Within r2SCAN with HSE06's shift, a-As-S-P-Sb (32 at.% S, 9 at.% P and 9 at.% Sb, balance As) (remark: a learned potential made the glass; this method failed a lab check: Tauc gap, between like materials) is found to have a calculated Tauc band gap of 1.04 eV.

amorphous Ge23As18Se41Te18 was studied in r2SCAN+rVV10 (remark: a learned potential made the glass), where its ρ equals 4.632 g/cm³, its Young's modulus equals 18.7 GPa, its mean coordination number ⟨r⟩ equals 2.64, its bond length (mean) equals 2.473 Å and its ΔEf equals -0.0748 eV atom⁻¹.

Within DFT-r2SCAN, amorphous Sr49Ti44Ta7 oxide (remark: a learned potential made the glass) is found to have a static relative permittivity of 16.3.

Within DFT-r2SCAN, a-Hf-Y-O (cation ratio Hf:Y = 92:8) (remark: a learned potential made the glass) is found to have a static relative permittivity of 20.9.

Within r2SCAN with HSE06's shift, amorphous In45Zn32Sn23 oxide (remark: a learned potential made the glass) is found to have a RI at 633 nm of 2.103.

Within DFT-r2SCAN, amorphous tantalum lanthanum zirconium tellurium oxide (Ta0.5La0.24Zr0.19Te0.07O2.13) (remark: a learned potential made the glass) is found to have a static relative permittivity of 20.8.

Within r2SCAN with HSE06's shift, amorphous germanium tungsten titanium bismuth oxide (Ge0.64W0.21Ti0.09Bi0.06O2.18) (remark: a learned potential made the glass) is found to have a calculated Tauc band gap of 4.49 eV and a RI at 633 nm of 1.750.

amorphous hafnium yttrium strontium oxide (Hf0.7Y0.23Sr0.07O1.815) was studied in DFT-r2SCAN (remark: a learned potential made the glass), where its static relative permittivity equals 19.2.

a-Fe-P-B (25 at.% P and 16 at.% B, balance Fe) was studied in DFT-r2SCAN (remark: a learned potential made the glass), where its ρ equals 6.424 g/cm³, its mean coordination number ⟨r⟩ equals 10.7, its bond length (mean) equals 2.429 Å and its ΔEf equals -0.0958 eV atom⁻¹.

Within r2SCAN+rVV10, amorphous Si53C33H14 at 1.983 g/cm³ (remark: a learned potential made the glass) is found to have a Young's modulus of 94.7 GPa, a bond length (mean) of 2.002 Å, a ΔEf of 0.245 eV atom⁻¹ and a pressure (p) of -3.5 GPa.

Within r2SCAN+rVV10, amorphous gallium tin zinc oxide (Ga0.45Sn0.35Zn0.2O1.575) (remark: a learned potential made the glass) is found to have a ρ of 6.023 g/cm³, a Young's modulus of 125 GPa, an average cation coordination number of 5.11, a bond length (mean) of 1.993 Å and a ΔEf of -1.83 eV atom⁻¹.

Fe-B-Nb metallic glass (17 at.% B and 7 at.% Nb, balance Fe) was studied in DFT-r2SCAN (remark: a learned potential made the glass), where its ρ equals 7.522 g/cm³, its mean coordination number ⟨r⟩ equals 12.3, its bond length (mean) equals 2.527 Å and its ΔEf equals 0.0419 eV atom⁻¹.

Within r2SCAN with HSE06's shift, a-Si0.635N0.365:H (15 at.% H, density 2.402 g/cm³) (remark: a learned potential made the glass; this method failed a lab check: refractive index) is found to have a RI at 633 nm of 2.811.

Within r2SCAN with HSE06's shift, amorphous Ge29As8S35Se28 (remark: a learned potential made the glass; this method failed a lab check: Tauc gap, between like materials) is found to have a calculated Tauc band gap of 1.93 eV.

Within r2SCAN with HSE06's shift, amorphous zirconium tantalum titanium aluminum oxide (Zr0.5Ta0.19Ti0.17Al0.14O2.025) (remark: a learned potential made the glass) is found to have a calculated Tauc band gap of 4.48 eV and a RI at 633 nm of 2.141.

a-Hf-Al-O (cation ratio Hf:Al = 76:24) was studied in r2SCAN with HSE06's shift (remark: a learned potential made the glass), where its calculated Tauc band gap equals 5.47 eV and its RI at 633 nm equals 2.007.

amorphous silicon boron aluminum titanium oxide (Si0.39B0.31Al0.15Ti0.15O1.77) was studied in r2SCAN with HSE06's shift (remark: a learned potential made the glass), where its calculated Tauc band gap equals 4.56 eV and its RI at 633 nm equals 1.608.

Within r2SCAN with HSE06's shift, amorphous Zn38In31W20Sn11 oxide (remark: a learned potential made the glass) is found to have a calculated Tauc band gap of 3.47 eV and a RI at 633 nm of 2.077.

a-B0.902N0.098:H (18 at.% H, density 2.158 g/cm³) was studied in r2SCAN+rVV10 (remark: a learned potential made the glass), where its Young's modulus equals 258 GPa, its mean coordination number ⟨r⟩ equals 5.58, its bond length (mean) equals 1.757 Å, its ΔEf equals -0.0122 eV atom⁻¹ and its pressure (p) equals 1.7 GPa.

a-Se-Ge-Te (11 at.% Ge and 10 at.% Te, balance Se) was studied in r2SCAN with HSE06's shift (remark: a learned potential made the glass), where its RI at 1550 nm equals 2.802.

a-Te-Sb-Ge-Se (27 at.% Sb, 17 at.% Ge and 6 at.% Se, balance Te) was studied in DFT-r2SCAN (remark: a learned potential made the glass), where its static relative permittivity equals 31.3.

Within DFT-r2SCAN, a-SiAlON (33.5 at.% Si, 8.4 at.% Al, 15.1 at.% O and 43 at.% N) (remark: a learned potential made the glass) is found to have a static relative permittivity of 7.88.

a-Se-Ge-Sb (25 at.% Ge and 9 at.% Sb, balance Se) was studied in r2SCAN with HSE06's shift (remark: a learned potential made the glass), where its RI at 1550 nm equals 2.505.

amorphous aluminum calcium oxide (Al0.53Ca0.47O1.265) was studied in r2SCAN with HSE06's shift (remark: a learned potential made the glass), where its calculated Tauc band gap equals 5.23 eV and its RI at 633 nm equals 1.705.